First-principles data

* BiY3Te2 (Immm): r2SCAN+rVV10 calculated band gap 0.00 eV
* B3 ZnO, point defect Ag_Zn: r2SCAN, against HSE06's band edges defect's acceptor level, above the valence-band top 1.55 eV, defect's deepest level, from the nearer band edge 0.85 eV
* UPr5N6 (C2/m): r2SCAN+rVV10 bulk modulus 153 GPa
* TaCa3N3 (Cmcm): r2SCAN meta-GGA volume 17.1 Å³/atom
* GaBaN (Cmcm), (110) surface plane: r2SCAN meta-GGA work function 1.75 eV
* Al3PtNb2 (P63/mmc), (21-30) surface plane: r2SCAN meta-GGA surface energy 2.25 J/m2
* Hg4TeS3 (Pmn21), (120) surface plane: r2SCAN+rVV10 (remark: perhaps lowered by a distortion) surface energy 0.27 J/m2
* SnCdSbAs (Cc): r2SCAN+rVV10 bulk modulus 51 GPa
* NbHf5Si4 (P4/m): r2SCAN meta-GGA magnetic moment 0.00 μB/atom
* Sn16CdSr15O48 (I-42m): HSE06 hybrid DFT magnetic moment 0.00 μB/atom
* Al12Mo (Im-3): r2SCAN+rVV10 volume 16.4 Å³/atom
* HfSc5N5 (C2/m), (010) surface plane: r2SCAN meta-GGA work function 2.31 eV